{"formula": "Zn6AuCd3Rh2", "sg": "I4mm, #107", "xc": "GGA-PBEsol", "remark": "doubtful: the cell and its end members may not have kept one structure", "ΔE_mix vs. P4/mmm RhAu2Zn3 and P4/mmm RhCd2Zn3 [meV atom⁻¹]": -9.945}